crystal & system & theory & remark & result \\
\hline
Si(100)-(2×1) with F-saturated dimers (1 F on each dimer Si) & one impact of a neutral 5 eV Cl atom, incident along the normal, on a line that passes 1.31 Å from Si 2.5 Å below the top and 0.63 Å from Si 3.9 Å below the top, slab at 0 K, depths below the host's highest atom, negative above it & r2SCAN molecular dynamics & the total energy wasn't well conserved; one trajectory, not a mean & kinetic energy of the projectile at t = 73.8 fs 5.18 eV; kinetic energy of the projectile at t = 86.4 fs 3.65 eV; kinetic energy of the projectile at t = 97.7 fs 1.88 eV; kinetic energy of the projectile at t = 106.5 fs 1.14 eV; kinetic energy of the projectile at t = 175.5 fs 0.70 eV; kinetic energy of the projectile at t = 229.5 fs 0.87 eV \\
HF adsorbed on amorphous SiO2 with 4.1 F per nm² & coverage 0.69 per nm², intact & RPA+rSE@PBEsol//r2SCAN+rVV10 & not checked against measurements; one small patch, and a learned potential made the glass; the surface is metastable, as it has a lower form & binding energy to the surface (negative if bound) -0.34 eV \\
β-Si$_{3}$N$_{4}$(0001) functionalized with NH$_{2}$ at 6.0/nm² and NH at 6.0/nm² & band of the N-H stretch of weakly hydrogen-bonded NH bonded to two Si (one mode per cell) at the reacting site after the step N-MoF5* + NH3 → N-MoF4(NH2)* + HF (earlier: MoF6 binds at N-H and loses F as HF; one surface proton had also moved), cell area 1.5 nm² & GGA-PBEsol & such values missed their lab check in r2SCAN+rVV10; the product may have lower forms & harmonic frequency 3356 cm^-1 \\
amorphous oxide with a metal composition of In:Ga:Zn = 1:1:4 & O atom (bonded to 1 In and 3 Zn; 3.20 Å from the defect) at interstitial H (charge +1; as a hydroxyl; nearest metals Zn at 2.5 Å, In at 2.6 Å, Ga at 2.7 Å, In at 2.8 Å and Zn at 2.9 Å) & LAK on r2SCAN geometries & such values missed their lab check; a learned potential made the glass & ¹⁷O C_Q 2.59 MHz \\
gaseous InMe(NHtBu) & name: (tert-butylamido)(methyl)indium & ωB97M-V//ωB97X-D3(BJ) & not checked against measurements & vertical ionization potential 6.98 eV; adiabatic ionization potential 5.83 eV; electron affinity at the fixed neutral geometry 0.98 eV; adiabatic electron affinity EA_ad 1.59 eV; vertical detachment energy of the anion 1.84 eV \\
Ag in place of one Nb atom in the top plane of the Nb(110) surface & - & rev-vdW-DF2 & - & height h of Ag above the top atoms of the bare surface 0.10 Å; off-site displacement of Ag 0.10 Å; Ag–Nb NN distance 2.86 Å; QTAIM charge of Ag -0.79 e; maximum host-atom displacement 0.13 Å \\
amorphous InGaZnO4 of low density (5.24 g/cm³) & O atom (bonded to 1 In and 2 Zn; 2.64 Å from the defect) at an O vacancy holding two H (charge +2; as one H on metal and a hydroxyl; the missing O was bonded to 2 Ga and 1 Zn; nearest metals Ga at 1.8 Å, Zn at 2.0 Å, Ga at 2.7 Å, Zn at 3.1 Å and Zn at 3.6 Å) & LAK on r2SCAN geometries & such values missed their lab check; a learned potential made the glass & ¹⁷O C_Q 3.59 MHz \\
inward diffusion of H at the Ir(100) surface & 1.7 H atoms/nm², from its most stable site up to 2.15 Å deep to that 2.15 to 4.3 Å deep & RPBE on rescaled rev-vdW-DF2 geometries & the real surface reconstructs, unlike this one & effective barrier for the overall process, ZPE not included 0.26 eV \\